DFT results

Measurements on InP (F-43m) find a work function of 4.65 eV ((100) face, cleaned and annealed surface, UV photoemission). Within r²SCAN, the (1 0 0) surface of NaCl-type indium monophosphide is found to have a work function of 4.71 eV.
Ir2SnSb (space group Pmc21) was studied in r2SCAN+rVV10, where its net magnetic moment equals 0.00 μB per atom.
hexagonal tantalum digermanide (space group P6_222, hexagonal) was studied in the bands' velocities (r2SCAN, with PBEsol's spin-orbit correction), where its plasma energy in r2SCAN equals 3.80 eV.
tetragonal Pd8Au2Ge (palladium gold germanide) (space group P4/mmm, tetragonal) was studied in r²SCAN, where its density equals 12.60 g/cm³, its energy above competing phases equals 14 meV/atom, its cohesive energy equals 4.14 eV/atom and its states at Fermi level equals 0.79 per eV per atom.
Within r2SCANh, of the electrons alone, at long wavelengths, HoAlO3 (space group Pnma) is found to have a birefringence of 0.031 and a refractive index of 1.923.
tetragonal beryllium diphosphide (space group I4_1/amd, tetragonal) (temperature: 300) was studied in r2SCAN+rVV10 (remark: without scattering by electrons), where its lattice thermal conductivity in its best direction at 300 K by the Boltzmann equation in r2SCAN equals 162.86 W/(m K), its mean lattice thermal conductivity with one isotope of each element at 300 K by the Boltzmann equation in r2SCAN equals 138.89 W/(m K), its lattice thermal conductivity along a at 300 K by the Boltzmann equation in r2SCAN equals 162.86 W/(m K), its lattice thermal conductivity along b at 300 K by the Boltzmann equation in r2SCAN equals 162.86 W/(m K) and its lattice thermal conductivity along c at 300 K by the Boltzmann equation in r2SCAN equals 90.95 W/(m K).
Within r²SCAN, monoclinic KAgHfTe3 (potassium silver hafnium telluride) (space group P2_1/m, monoclinic) is found to have a shear modulus of 13 GPa and a Young's modulus of 34 GPa.
The (1 1 1) surface of tetragonal intermetallic TiW7 (space group P4/mmm, tetragonal) was studied in r²SCAN, where its work function equals 4.15 eV.
Pd7InAs2 (space group I4/mmm) was studied in r²SCAN, where its product of λ and the phonons' mean square energy equals 66.3 meV² and its logarithmic mean energy of the phonons that couple in r2SCAN, with any correction for spin-orbit coupling equals 10.0 meV.
As measured, Sr3Al2O6 (Pa-3) has a band gap of 6.3 eV. tetragonal tristrontium aluminate (space group I4/mmm, tetragonal) was studied in DD-RSH-CAM with spin-orbit coupling, where its computed band gap equals 5.29 eV.
Within PBEsol, cubic intermetallic NpPd7 (space group Fm-3m, cubic) is found to have a largest atomic moment of 2.78 μB, a magnetisation of 0.26 T, a size of the spin polarisation at Fermi level of 80 % and a lead of parallel spins over the best other order of 32 meV per magnetic atom.
rhombohedral Li3CuF6 (lithium copper fluoride) (space group R-3, rhombohedral) was studied in r²SCAN, where its bulk modulus equals 60 GPa.